Ge (germanium) in Cmcm; DFT-LDA; N(E) within ~0.2 eV of EF 0.441 states/eV per atom; mean carrier speed at the Fermi energy 13.92 10⁵ m/s
FeCo3Cu2 in P2/m; DFT (PBEsol); N(E) within ~0.2 eV of EF 1.023 states/eV per atom; spin polarization near EF -64.34 %; shear modulus (VRH average) 75.16 GPa; Hill-averaged Young's modulus 200.6 GPa; maximum atom-resolved spin moment 2.443 Bohr magnetons; Poisson's ratio (Hill) 0.335
TiNbMoGa in P4mm; MS0; N(E) within ~0.2 eV of EF 0.424 states/eV per atom; mean carrier speed at the Fermi energy 3.319 10⁵ m/s
C2 Nb3 in P4/mbm; r2SCAN meta-GGA; N(E) within ~0.2 eV of EF 0.438 states/eV per atom; shear modulus (VRH average) 143.2 GPa; Hill-averaged Young's modulus 364.6 GPa; elastic stiffness c11 471.1 GPa; elastic stiffness c12 190.7 GPa; elastic stiffness c13 159.9 GPa
Ag1 Lu2 Sn1 in Fm-3m; DFT-LDA; N(E) within ~0.2 eV of EF 0.999 states/eV per atom; mean carrier speed at the Fermi energy 3.127 10⁵ m/s
ordered Sn2.5Ge0.5C2 in Cm; SG4; N(E) within ~0.2 eV of EF 0.079 states/eV per atom
HfZn5 in Cmmm; HSE06 hybrid DFT; N(E) within ~0.2 eV of EF 0.288 states/eV per atom
Ir2 Y1 Zn1 in R3m; vdW-DF2; N(E) within ~0.2 eV of EF 0.621 states/eV per atom; mean carrier speed at the Fermi energy 3.439 10⁵ m/s